{"formula": "substitutional In on Si site 1 (3 Ti and 3 Si neighbors) in layer 1 of the a-Ti0.50Si0.50/Si interface (sample 11)", "xc": "PET-MAD (a learned potential, unrelaxed)", "segregation energy relative to the bulk [eV]": -0.698}